- Pt3Cu (P4/mmm), (110) surface, 7.7 Å film: DFT-r2SCAN specific surface energy 2.02 J/m2